Calculated properties

conversion of adsorbed CH3CH(CH3)OH to adsorbed CH3C(CH3)OH plus adsorbed hydrogen on Ru(0001) covered beforehand by 2.9 TMM per nm², 1.02 nm² cell, tmm: trimethylenemethane by harmonic transition-state theory on RPBE//rev-vdW-DF2 (remark: may be too fast, as any rise to the separated fragments isn't counted; the reactant is unbound in this method, so this means little) => log10 of the rate constant of the forward reaction in s⁻¹ at 200 °C -20.1, log10 of the rate constant of the forward reaction in s⁻¹ at 300 °C -14.8, log10 of the rate constant of the forward reaction in s⁻¹ at 400 °C -11.1
N2H4(ads) → NH2NH(ads) + H(ads) on Ir(111) at a PF3 precoverage of 2.9 nm⁻², 1.03 nm² cell by harmonic transition-state theory on RPBE//rev-vdW-DF2 => log10 of the rate constant of the forward reaction in s⁻¹ at 200 °C 5.6, log10 of the rate constant of the forward reaction in s⁻¹ at 300 °C 6.8, log10 of the rate constant of the forward reaction in s⁻¹ at 400 °C 7.7, log10 kb (s⁻¹ per site, unit coverages) at 300 °C 5.3
reaction Mo((CH3)3CN)2Cl2* → Mo((CH3)3CN)Cl2* + (CH3)3CN* on Mo(110) precovered with 11.4 Si per nm², 1.75 nm² cell by harmonic transition-state theory on rev-vdW-DF2 (remark: this method missed its lab check on clean surfaces' barriers; the surface itself rearranges; an adsorbed state may be short-lived; the barrier may be too high, as the path starts above the reactants' lowest state; may be too fast, as any rise to the separated fragments isn't counted) => log10 of the rate constant of the forward reaction in s⁻¹ at 200 °C 3.6, log10 of the rate constant of the forward reaction in s⁻¹ at 300 °C 5.2, log10 of the rate constant of the forward reaction in s⁻¹ at 400 °C 6.3
elementary step Ru(PF3)4* → Ru(PF3)3* + PF3* on RuAl(110) with mixed Al/Ru termination by harmonic transition-state theory on r2SCAN+rVV10//rev-vdW-DF2 (remark: the same calculation in rev-vdW-DF2 missed its lab check on barriers; the slab's lower magnetic state isn't used) => log10 of the rate constant of the forward reaction in s⁻¹ at 200 °C 7.0, log10 of the rate constant of the forward reaction in s⁻¹ at 300 °C 8.1, log10 of the rate constant of the forward reaction in s⁻¹ at 400 °C 8.8, log10 kb (s⁻¹ per site, unit coverages) at 300 °C 0.0
AlH(CH3)2(ad) → Al(CH3)2(ad) + H(ad) on Al/Ir-terminated IrAl(110) precovered with CH2CHCH2 at 2.9 × 10¹⁴ cm⁻², 1.02 nm² cell by harmonic transition-state theory on rev-vdW-DF2 (remark: this method missed its lab check on clean surfaces' barriers; an earlier saddle may be higher) => log10 of the rate constant of the forward reaction in s⁻¹ at 200 °C 0.7, log10 of the rate constant of the forward reaction in s⁻¹ at 300 °C 2.9, log10 of the rate constant of the forward reaction in s⁻¹ at 400 °C 4.5, log10 kb (s⁻¹ per site, unit coverages) at 300 °C 2.0, log10 of the reactive uptake coefficient at 300 °C, excluding site blocking by the layer 0.0
N2O(ads) → N2(ads) + O(ads) on Me-amd-precovered (2.5 nm⁻²) Rh(111), 1.57 nm² cell, Me-amd: N,N'-dimethylacetamidinate by harmonic transition-state theory on r2SCAN+rVV10//rev-vdW-DF2 (remark: the same calculation in rev-vdW-DF2 missed its lab check on clean surfaces' barriers; the slab's lower magnetic state isn't used) => log10 of the rate constant of the forward reaction in s⁻¹ at 200 °C 12.5, log10 of the rate constant of the forward reaction in s⁻¹ at 300 °C 12.5, log10 of the rate constant of the forward reaction in s⁻¹ at 400 °C 12.6, log10 kb (s⁻¹ per site, unit coverages) at 300 °C -9.7, log10 of the reactive uptake coefficient at 300 °C, excluding site blocking by the layer 0.0
reaction tmeda* → CH3N(CH3)CH2CHN(CH3)CH3* + H* on Al-terminated NiAl(100), tmeda: tetramethylethylenediamine by harmonic transition-state theory on rev-vdW-DF2 (remark: this method missed its lab check on barriers) => log10 of the rate constant of the forward reaction in s⁻¹ at 200 °C 1.5, log10 of the rate constant of the forward reaction in s⁻¹ at 300 °C 3.5, log10 of the rate constant of the forward reaction in s⁻¹ at 400 °C 4.9, log10 kb (s⁻¹ per site, unit coverages) at 300 °C -3.4, log10 of the reaction probability per incident gas molecule at 300 °C -1.4
reaction EtCpH* → (EtCp)* + H* on Si-terminated NiSi2(111) precovered with 13.0 Si per nm², 1.15 nm² cell, EtCpH: 1-ethylcyclopentadiene by harmonic transition-state theory on rev-vdW-DF2 (remark: this method missed its lab check on clean surfaces' barriers; the surface itself rearranges; the barrier may be too high, as the path starts above the reactants' lowest state) => log10 of the rate constant of the forward reaction in s⁻¹ at 200 °C 0.8, log10 of the rate constant of the forward reaction in s⁻¹ at 300 °C 3.2, log10 of the rate constant of the forward reaction in s⁻¹ at 400 °C 4.9
CO* → C* + O* step on the Ni/Si-terminated NiSi(111) surface at a CO precoverage of 8.6 per nm², 1.16 nm² cell by harmonic transition-state theory on RPBE//rev-vdW-DF2 (remark: the layer rearranges into a higher form than its reference, and a lower one may exist; the barrier may be far too high, as the path may not begin at the reactant's lowest pose; the surface itself rearranges) => log10 of the rate constant of the forward reaction in s⁻¹ at 200 °C -3.8, log10 of the rate constant of the forward reaction in s⁻¹ at 300 °C -1.0, log10 of the rate constant of the forward reaction in s⁻¹ at 400 °C 1.1
CoSi2(110), Co/Si-terminated: cyclo[C(CCH3)CHCHCHCH]* → cyclo[C(CCH2)CHCHCHCH]* + H* by harmonic transition-state theory on optB88-vdW//rev-vdW-DF2 (remark: the same calculation in rev-vdW-DF2 missed its lab check on barriers; the surface itself rearranges) => log10 of the rate constant of the forward reaction in s⁻¹ at 200 °C 2.7, log10 of the rate constant of the forward reaction in s⁻¹ at 300 °C 4.4, log10 of the rate constant of the forward reaction in s⁻¹ at 400 °C 5.6
the reaction TiBr* + H* → Ti* + HBr* on Si/Ti-terminated C54-TiSi2(131) (axes a < b < c) by harmonic transition-state theory on r2SCAN+rVV10//rev-vdW-DF2 (remark: the same calculation in rev-vdW-DF2 missed its lab check on barriers; no saddle, and the path may rise further) => log10 of the forward rate constant in s⁻¹ at 200 °C, per site at unit coverages -11.8, log10 of the forward rate constant in s⁻¹ at 300 °C, per site at unit coverages -7.2, log10 of the forward rate constant in s⁻¹ at 400 °C, per site at unit coverages -4.0
elementary step CpZrCl3* + AlH3* → CpZrCl2* + AlH3Cl* on ZrAl3(110) (D0_23, Al-terminated) by harmonic transition-state theory on RPBE//rev-vdW-DF2 (remark: the saddle is mainly another motion than the bond's breaking; further bonds break past the saddle) => log10 of the forward rate constant in s⁻¹ at 200 °C, per site at unit coverages 6.4, log10 of the forward rate constant in s⁻¹ at 300 °C, per site at unit coverages 7.5, log10 of the forward rate constant in s⁻¹ at 400 °C, per site at unit coverages 8.3, log10 kb (s⁻¹ per site, unit coverages) at 300 °C 5.0
the reaction Hf(CpH)(NH2)Cl* → Hf(NH2)Cl* + CpH* on Hf/N-terminated HfN(100) by harmonic transition-state theory on RPBE//rev-vdW-DF2 (remark: the barrier may be too low, as DFT didn't follow the whole path) => log10 of the rate constant of the forward reaction in s⁻¹ at 200 °C -3.5, log10 of the rate constant of the forward reaction in s⁻¹ at 300 °C -0.5, log10 of the rate constant of the forward reaction in s⁻¹ at 400 °C 1.6, log10 kb (s⁻¹ per site, unit coverages) at 300 °C 5.1
reaction Mo(PF3)* → Mo* + PF3* on Si-terminated hexagonal MoSi2(10-11) by harmonic transition-state theory on rev-vdW-DF2 (remark: this method missed its lab check on barriers; only an estimate, as no saddle converged) => log10 of the rate constant of the forward reaction in s⁻¹ at 200 °C 1.4, log10 of the rate constant of the forward reaction in s⁻¹ at 300 °C 3.5, log10 of the rate constant of the forward reaction in s⁻¹ at 400 °C 5.0, log10 kb (s⁻¹ per site, unit coverages) at 300 °C 5.6
cleavage of SiH3Cl* into SiH3* + Cl* on a Mo3Si(110) slab terminated by Si and pre-covered by 3.0 CO per nm², 1.35 nm² cell by harmonic transition-state theory on rev-vdW-DF2 (remark: this method missed its lab check on clean surfaces' barriers) => log10 of the rate constant of the forward reaction in s⁻¹ at 200 °C 10.3, log10 of the rate constant of the forward reaction in s⁻¹ at 300 °C 10.7, log10 of the rate constant of the forward reaction in s⁻¹ at 400 °C 11.0, log10 kb (s⁻¹ per site, unit coverages) at 300 °C 10.3, log10 of the reactive uptake coefficient at 300 °C, excluding site blocking by the layer 0.0
surface reaction of adsorbed AlH(CH3)2Cl with adsorbed Cu, giving adsorbed Al(CH3)2Cl and CuH, on the mixed Al/Cu-terminated (001) face of η2-CuAl with axes ordered b < c < a by harmonic transition-state theory on RPBE//rev-vdW-DF2 (remark: the saddle is only one stage's, and another may be higher; DFT didn't follow the whole path) => log10 of the forward rate constant in s⁻¹ at 200 °C, per site at unit coverages 5.8, log10 of the forward rate constant in s⁻¹ at 300 °C, per site at unit coverages 6.9, log10 of the forward rate constant in s⁻¹ at 400 °C, per site at unit coverages 7.7, log10 kb (s⁻¹ per site, unit coverages) at 300 °C 4.7